Simulation summary

compound, symmetry, system, theory, volume per atom [Å³ per atom]
ordered Sc0.25Ga0.25Al0.5N, Pm, +4.5% biaxial strain in the (010) plane, DFT (PBEsol), 12.3